Task: estimate the HSEsol result for Li2CuAs (space group P63/mmc).
Answer: computed band gap 0.00 eV